Computed values

At the PBEsol+D4 level, KHF [#12] shows a lowest optical phonon at the zone centre (negative if imaginary) of 68.48 cm⁻¹, a mean electronic relative permittivity of 1.904 and a long-wavelength refractive index (mean over directions) of 1.380.
According to r²SCAN, Pd5Sn [#12] has a lowest optical phonon at the zone centre (negative if imaginary) of 97.29 cm⁻¹.
At the PET-OMAD-S+D3(BJ) (machine-learned potential) level, ordered Ca2PCl0.5Br0.5 [#10] shows a lowest optical phonon at the zone centre (negative if imaginary) of 82.00 cm⁻¹.
According to MACE-MPA-0+D3(BJ) (machine-learned potential), Zn3PCl2I [#6] has a lowest optical phonon at the zone centre (negative if imaginary) of 46.18 cm⁻¹.
According to PBEsol, Ta4Au [#69] (under biaxial strain of -1% in the (010) plane) has a lowest optical phonon at the zone centre (negative if imaginary) of 22.03 cm⁻¹.
At the PBEsol level, InGaAl2N4 [I-42m] (+1.2% biaxial strain in the (001) plane) shows a lowest optical phonon at the zone centre (negative if imaginary) of 171.5 cm⁻¹.
According to r²SCAN, InAl2BN4 [#111] (+3.6% strain applied along the [001] axis) has a lowest optical phonon at the zone centre (negative if imaginary) of 210.8 cm⁻¹, a mean lattice thermal conductivity at 300 K of 32.85 W/(m K), a lattice thermal conductivity across the c axis at 300 K of 34.92 W/(m K), a lattice thermal conductivity along the c axis at 300 K of 28.70 W/(m K) and a mean lattice thermal conductivity at 300 K with a single isotope of each element of 33.07 W/(m K).
At the PBEsol level, YScIn2N4 [#139] shows a lowest optical phonon at the zone centre (negative if imaginary) of 63.70 cm⁻¹.
At the PET-OMAD-S (machine-learned potential) level, PbGeSi4 [P3m1] shows a lowest optical phonon at the zone centre (negative if imaginary) of 20.24 cm⁻¹.
According to r²SCAN, Heusler HfPd2Sn [#225] (under biaxial strain of -1.6% in the (001) plane) has a lowest optical phonon at the zone centre (negative if imaginary) of 90.46 cm⁻¹.
According to HISS, ordered In0.5Ga0.5BSb2 [#38] has a lowest optical phonon at the zone centre (negative if imaginary) of 38.38 cm⁻¹.
At the PBEsol level, MgCd2AsClI2 [#6] shows a lowest optical phonon at the zone centre (negative if imaginary) of 25.27 cm⁻¹.
According to HSE06, Al3In2As5 [Imm2] has a lowest optical phonon at the zone centre (negative if imaginary) of 53.59 cm⁻¹.
According to r²SCAN, W3Zn2CdGa6 [#69] has a lowest optical phonon at the zone centre (negative if imaginary) of 61.73 cm⁻¹.
According to CAM-B3LYP, ordered MgGe0.5Si0.5As2 [#82] (at the lattice parameters of Mg2SnSiAs4) has a lowest optical phonon at the zone centre (negative if imaginary) of 100.3 cm⁻¹.
At the PET-OMat-S (machine-learned potential) level, BaCa2SeO6 [#148] ((0001) biaxial strain, ε∥ = +2%, ε⊥ = 0) shows a lowest optical phonon at the zone centre (negative if imaginary) of 44.99 cm⁻¹.
According to PET-OMAD-S (machine-learned potential), V2AuC [R3m] has a lowest optical phonon at the zone centre (negative if imaginary) of 96.65 cm⁻¹.
At the PET-OMAD-S (machine-learned potential) level, ZrGe2 [Fddd] (on the lattice of TaGe2) shows a lowest optical phonon at the zone centre (negative if imaginary) of 119.3 cm⁻¹.
According to rVV10, ordered GeS0.5SeTe0.5 [#156] (at the lattice parameters of Pt2SSe2Te) has a lowest optical phonon at the zone centre (negative if imaginary) of 44.84 cm⁻¹.
At the MACE-MPA-0 (machine-learned potential) level, MgZr3N [#221] shows a lowest optical phonon at the zone centre (negative if imaginary) of 138.0 cm⁻¹.
According to PET-MAD-S 1.6 (machine-learned potential), InAl2AsP2 [#156] has a lowest optical phonon at the zone centre (negative if imaginary) of 57.01 cm⁻¹.
At the EAM (force field) level, TiPd7 [#225] (under biaxial strain of +1.5% in the (001) plane) shows a lowest optical phonon at the zone centre (negative if imaginary) of 65.42 cm⁻¹.
According to r²SCAN, Sr2OPo [#129] has a lowest optical phonon at the zone centre (negative if imaginary) of 40.43 cm⁻¹, a mean electronic relative permittivity of 5.281 and a long-wavelength refractive index (mean over directions) of 2.298.
At the PBEsol level, RbHgScF6 [#149] (+2.4% strain along [11-20], no Poisson relaxation) shows a lowest optical phonon at the zone centre (negative if imaginary) of 54.61 cm⁻¹, a mean electronic relative permittivity of 2.246 and a long-wavelength refractive index (mean over directions) of 1.499.
According to HSE06, SrCu2Sn2 [#12] (-1% strain applied along the [001] axis) has a lowest optical phonon at the zone centre (negative if imaginary) of 88.55 cm⁻¹.
According to BEEF-vdW, RbK2P [#225] has a lowest optical phonon at the zone centre (negative if imaginary) of 68.52 cm⁻¹.
At the PET-OMat-S (machine-learned potential) level, YSc2AlN4 [Cmmm] shows a lowest optical phonon at the zone centre (negative if imaginary) of 117.4 cm⁻¹.
At the PET-MAD-S 1.6 (machine-learned potential) level, YSi2 [#191] shows a lowest optical phonon at the zone centre (negative if imaginary) of 167.7 cm⁻¹.
At the PET-OMAD-S (machine-learned potential) level, Ca4TeSeF4 [Cmmm] (+1% biaxial strain in the (001) plane) shows a lowest optical phonon at the zone centre (negative if imaginary) of -26.85 cm⁻¹.
According to r²SCAN, Ta2NbRu6Pt3 [#12] (pressure: 6 GPa) has a lowest optical phonon at the zone centre (negative if imaginary) of 98.38 cm⁻¹.
According to HSE06, CaPbSO6 [#149] has a lowest optical phonon at the zone centre (negative if imaginary) of 79.71 cm⁻¹.
According to PBEsol, Ti6In2N [#164] has a lowest optical phonon at the zone centre (negative if imaginary) of 84.51 cm⁻¹.